Computed values

PtInF6 [P-1]
functional: r2SCAN
magnetization M: 0.00 μB per atom

Ga5As2PS3 [Pmm2]
functional: r2SCAN
conduction-band effective mass: 0.21 m_e